DFT results

LDA gives a neutral sulfur vacancy defect (site 5 of 6) in a sheet of PdTaNbS6 (palladium tantalum niobium sulfide) (27-atom simulation cell) a workfunction of 5.49 eV.